Simulation summary

Compound & Space group & System & Theory & Remark & Result \\
\hline
clean (100)-oriented TiN surface & - & trimethoxy(propyl)silane adsorbed, simulation cell cross-section 1.16 nm² & RPBE//r²SCAN+rVV10 & not checked against measurements; crowded by its periodic images & adsorption energy of the intact molecule, negative when bound 0.46 eV \\
P4mm BaTiO₃(001) slab between two SrO-terminated SrRuO₃(001) electrodes held at the same potential & - & ferroelectric thickness 17 cation layers, TiO₂ terminal planes, -2% strain along both in-plane axes, cubic perovskite SrRuO₃ contacts strained to match the film, ideally abrupt interfaces, one domain & TASK on r²SCAN+rVV10 geometries & the same calculation in HSE06 missed its lab check; sensitive to spin; a band edge is near the Fermi level in r2SCAN+rVV10, so carriers may spill into the film & electron injection barrier at the electrode from which the polarization points away 1.60 eV; electron barrier Φ_e at the interface with positive bound polarization charge 0.24 eV; hole barrier height for polarization directed away from the interface 1.06 eV; E_F − E_V at the interface that the polarisation points towards 2.43 eV \\
the gas-phase dissociative ionization e⁻ + AlHCl → AlCl + H⁺ + 2 e⁻ & - & - & ωB97M-V//ωB97X-D3(BJ) & not checked against measurements & thermodynamic threshold energy at 0 K 14.79 eV \\
the aqueous cleavage of the Si-H bond of Si(OSiH3)2(SiH3)-H (a cluster model of silicon's native oxide) by HF2⁻ & - & 3 further explicit waters, etchant at 1 mol/L, an alternative to the lowest path found, associative path & PBE0-D3(BJ)/SMD//B3LYP-D4 & this method missed its lab check; rough, as a constrained structure stands in for a saddle & effective activation Gibbs energy at 25 °C (maximum rise above the lowest preceding minimum, reactants included) 107.0 kJ mol⁻¹ \\
bare W(100) & - & one impact of a neutral 8 eV He atom, incident along the normal, on a line that passes 0.93 Å from W at the top and 1.44 Å from W 1.5 Å below the top, slab at 0 K, depths below the host's highest atom, negative above it & r²SCAN molecular dynamics & one trajectory, not a mean & shortest projectile–atom distance in the 0.7 fs snapshot 3.50 angstrom; shortest projectile–atom distance in the 4 fs snapshot 2.88 angstrom; shortest projectile–atom distance in the 7.3 fs snapshot 2.27 angstrom; shortest projectile–atom distance in the 10.7 fs snapshot 1.70 angstrom; shortest projectile–atom distance in the 14.7 fs snapshot 1.35 angstrom; shortest projectile–atom distance in the 15.4 fs snapshot 1.37 angstrom \\
decomposition of adsorbed Mo(HF)(NH) to adsorbed Mo(NH) and HF over the Mo/N-terminated (001) surface of β-Mo₂N & - & - & RPBE//rev-vdW-DF2 & - & E_a from the adsorbed reactant 0.26 eV \\
HfO₂ in space group Pca2₁ (No. 29) & - & -1% biaxial strain in the (011) plane of the film & r²SCAN+rVV10 & - & volumetric mass density 10.680 g/cm^3; effective polar-mode frequency 320 cm-1 \\
Hf₂Zn & I4/mmm, no. 139 & - & RPBE//rev-vdW-DF2 & not checked against measurements & heat of formation -0.17 eV/atom \\